Calculations on Nb substituting for Mo (site 1 of 2) in CaPbMo2O8 (space group I-4) (1 in 4) with PET-MAD-S 1.6 (machine-learned potential) yield a substitution energy of -0.39 eV.
With rVV10, we obtain for tantalum-site antimony (SbTa) in TaWS3Se (space group #156) (1 of 4 replaced) (remark: doubtful: it includes the strain energy of another functional's geometry) a substitution energy of 4.30 eV.
Calculations on germanium-site gallium (GaGe) in ordered Ge0.2Si0.8C (space group #156) (1 of 4 replaced) with DFT-PBE (remark: doubtful) yield a substitution energy of 1.11 eV.
With SevenNet-0 (machine-learned potential), we obtain for Zr substituting for Nb (next to 3 C and 3 N) in TaNb2CN2 (space group P3m1) (1 in 8) a substitution energy of -0.55 eV.
Calculations on antimony-site tin (SnSb) (site 3 of 4) in Al3AsSb2 (space group #156) (1 of 12 replaced) with PBE+D3(BJ) (remark: doubtful: it includes the strain energy of another functional's geometry) yield a substitution energy of 1.02 eV.
Calculations on selenium-site antimony (SbSe) (next to 3 Ti) in TiMoS2Se2 (space group #156) (1 of 8 replaced) with DFT (LDA) (remark: doubtful: it includes the strain energy of another functional's geometry) yield a substitution energy of 1.28 eV.
With DFT-PBE, we obtain for Se substituting for Sb in Ga2Al2As3Sb (space group Pmm2) (1 in 4) (remark: doubtful: it includes the strain energy of another functional's geometry) a substitution energy of -0.37 eV.
Calculations on silicon-site gallium (GaSi) in A15 Cr3Si (1 of 8 replaced) with DFT-PBEsol (remark: doubtful: it includes the strain energy of another functional's geometry) yield a substitution energy of 1.27 eV.